Simulation summary

transition-state theory on r2SCAN+rVV10 gives the reaction O-H* + Mo(NtBu)2(NMe2)2 → O-Mo(NtBu)(NHtBu)(NMe2)2* (Mo(NtBu)2(NMe2)2 = bis(tert-butylimido)bis(dimethylamido)molybdenum) on methylated amorphous SiO₂ with 2.8 Si-CH₃/nm² and 1.4 OH/nm² (model of SiOCH) (1.45 nm² cell, gas at 10 Pa) (remark: this method missed its lab check on sticking probabilities; one patch of a glass that a learned potential made; the product can fall back, so it assumes a further step that takes 1 s; the slab may have a lower form; with estimated vibrations) a log10 of the net rate per site in s⁻¹, ignoring competing reactions (150 °C) of -1.6, a log10 of the net rate per site in s⁻¹, ignoring competing reactions (250 °C) of -4.6, a log10 of the net rate per site in s⁻¹, ignoring competing reactions (350 °C) of -6.7 and a log10 of the net rate per site in s⁻¹, ignoring competing reactions (450 °C) of -8.2.